1. Zr4CuSnC2 (P-6m2): DFT (r2SCAN) density of states N(E) averaged over approximately EF ± 0.2 eV 0.644 states/eV per atom
2. NiAs-type SnCu, +4.5% shear strain between [0001] and [11-20]: r²SCAN+SOC density of states N(E) averaged over approximately EF ± 0.2 eV 0.320 states/eV per atom, mean carrier speed at the Fermi energy 11.50 10⁵ m/s, strain energy Es 6.355 meV per atom, shear stress τ 2.408 GPa
3. Ti3S4Te2 (P3m1): DFT (r2SCAN) density of states N(E) averaged over approximately EF ± 0.2 eV 0.355 states/eV per atom
4. HfPdZnSi2 (I-4m2): DFT (r2SCAN) density of states N(E) averaged over approximately EF ± 0.2 eV 0.229 states/eV per atom, intraband plasma frequency ωp (isotropic average) 3.019 eV, ωp (basal plane) 3.192 eV, c-axis unscreened plasma energy 2.639 eV, ⟨ρλ⟩ (orientational average) 31.15 10⁻¹⁶ Ω m², ρλ perpendicular to the c-axis 27.80 10⁻¹⁶ Ω m²
5. LaTaAsO (P4/nmm): DFT (r2SCAN) density of states N(E) averaged over approximately EF ± 0.2 eV 0.431 states/eV per atom
6. WMo2Al (P42/mmc): DFT (r2SCAN) density of states N(E) averaged over approximately EF ± 0.2 eV 0.425 states/eV per atom
7. BaRu2C2 (I4/mmm), on the lattice of BaFe2C2: MS1 density of states N(E) averaged over approximately EF ± 0.2 eV 0.670 states/eV per atom
8. BaRu2Sn (R-3m): DFT (r2SCAN) density of states N(E) averaged over approximately EF ± 0.2 eV 0.518 states/eV per atom, mean carrier speed at the Fermi energy 4.468 10⁵ m/s, spin polarisation near the Fermi level 59.36 %, maximum local spin moment 0.848 μB
9. Pd2AgAs (Fm-3m): r²SCAN+rVV10 density of states N(E) averaged over approximately EF ± 0.2 eV 0.382 states/eV per atom, mean carrier speed at the Fermi energy 7.119 10⁵ m/s
10. NbPdS2 (R-3m): DFT (PBEsol) density of states N(E) averaged over approximately EF ± 0.2 eV 0.300 states/eV per atom, mean carrier speed at the Fermi energy 4.996 10⁵ m/s, Hill-averaged shear modulus GH 51.35 GPa, VRH Young's modulus 135.4 GPa, elastic tensor component C11 173.6 GPa, elastic tensor component C12 48.59 GPa
11. TiCoSi (P4/nmm), at 10 GPa: hybrid DFT (HSE06) density of states N(E) averaged over approximately EF ± 0.2 eV 0.551 states/eV per atom
12. TiPd7 (Fm-3m): r²SCAN+rVV10 density of states N(E) averaged over approximately EF ± 0.2 eV 1.028 states/eV per atom
13. CaSc2AlO (P4/mmm): DFT (r2SCAN) density of states N(E) averaged over approximately EF ± 0.2 eV 0.499 states/eV per atom, intraband plasma frequency ωp (isotropic average) 2.906 eV, ωp (basal plane) 3.026 eV, c-axis unscreened plasma energy 2.651 eV, ⟨ρλ⟩ (orientational average) 20.27 10⁻¹⁶ Ω m², ρλ perpendicular to the c-axis 18.12 10⁻¹⁶ Ω m²
14. La4AlGa3 (Cm), +2% biaxial strain in the (001) plane: DFT (r2SCAN) density of states N(E) averaged over approximately EF ± 0.2 eV 0.864 states/eV per atom, strain energy Es 5.780 meV per atom, direction-averaged in-plane stress σip (positive for tension) 1.568 GPa
15. ScHfAl (P4/nmm): r²SCAN+rVV10 density of states N(E) averaged over approximately EF ± 0.2 eV 0.840 states/eV per atom
16. Ba3InO (Pm-3m): DFT (PBEsol) density of states N(E) averaged over approximately EF ± 0.2 eV 0.925 states/eV per atom, Hill-averaged shear modulus GH 17.52 GPa, VRH Young's modulus 45.28 GPa, elastic tensor component C11 57.09 GPa, elastic tensor component C12 26.00 GPa, elastic tensor component C44 18.97 GPa
17. Co2NiAl (P4/mmm), at 12 GPa: BEEF-vdW density of states N(E) averaged over approximately EF ± 0.2 eV 1.145 states/eV per atom, mean carrier speed at the Fermi energy 1.904 10⁵ m/s, spin polarisation near the Fermi level -76.22 %, maximum local spin moment 1.344 μB
18. ZrTa3Al2 (Fmm2): r²SCAN+SOC density of states N(E) averaged over approximately EF ± 0.2 eV 0.474 states/eV per atom
19. anti-CdCl2-type Y2C, +1.6% biaxial strain in the (0001) plane, other dimensions held: BEEF-vdW density of states N(E) averaged over approximately EF ± 0.2 eV 0.937 states/eV per atom, mean carrier speed at the Fermi energy 1.971 10⁵ m/s, strain energy Es 6.806 meV per atom, direction-averaged in-plane stress σip (positive for tension) 2.906 GPa
20. YCoAl2 (Cmcm), on the lattice of YPdAl2: hybrid DFT (HSE06) density of states N(E) averaged over approximately EF ± 0.2 eV 0.570 states/eV per atom
21. W4TiC5 (P-6m2): DFT (PBEsol) (remark: doubtful: two programs disagree under PBEsol) density of states N(E) averaged over approximately EF ± 0.2 eV 0.339 states/eV per atom, maximum local spin moment 0.321 μB
22. C40 TiSi2 (P6222): DFT (PBEsol) density of states N(E) averaged over approximately EF ± 0.2 eV 0.413 states/eV per atom
23. AgNiIn2Bi2 (F222): DFT (PBEsol) density of states N(E) averaged over approximately EF ± 0.2 eV 0.458 states/eV per atom
24. LaAgIn5 (P4/mmm): HISS+SOC density of states N(E) averaged over approximately EF ± 0.2 eV 0.351 states/eV per atom
25. Nb6MoZn (I4/mmm): hybrid DFT (HSE06) density of states N(E) averaged over approximately EF ± 0.2 eV 0.874 states/eV per atom
26. ZnAsTe (Pmn21), on the lattice of CoAsTe: DFT (LDA) density of states N(E) averaged over approximately EF ± 0.2 eV 0.383 states/eV per atom
27. LaAu2Sn2 (I4/mmm), on the lattice of LaAu2Ge2: DFT (PBEsol) density of states N(E) averaged over approximately EF ± 0.2 eV 0.272 states/eV per atom
28. CoPt2Pd2 (I4mm): LDA (VWN) density of states N(E) averaged over approximately EF ± 0.2 eV 1.342 states/eV per atom, spin polarisation near the Fermi level -18.48 %, maximum local spin moment 1.958 μB
29. Zr3Cu2 (I4/mmm), at 4 GPa: DFT (PBEsol) density of states N(E) averaged over approximately EF ± 0.2 eV 0.724 states/eV per atom
30. Au2PdInSb (P3m1): rVV10 density of states N(E) averaged over approximately EF ± 0.2 eV 0.477 states/eV per atom
31. Cd5SSe2Te2 (R3m): LAK density of states N(E) averaged over approximately EF ± 0.2 eV 0.139 states/eV per atom
32. SrCd2O3 (Cmmm), on the lattice of SrCu2O3: WC density of states N(E) averaged over approximately EF ± 0.2 eV 0.266 states/eV per atom